formula; theory; interface energy [J/m²]
RuO2/ZnS(110) metal-semiconductor junction; DFT (r2SCAN); 0.116